Simulation summary

r²SCAN with HSE06 band edges run on ZrSi2 contact to GaN(0001) (remark: this method failed its lab check) finished: Schottky barrier height for electrons = 0.91 eV, Schottky barrier height for holes = 2.24 eV
r²SCAN+rVV10 with HSE06 band edges run on Pnma NiGe(101) on P42/mnm MnO2(110) (remark: this method failed a lab check: a barrier's change between two metals on one substrate) finished: Schottky barrier height for electrons = 0.39 eV, Schottky barrier height for holes = 1.38 eV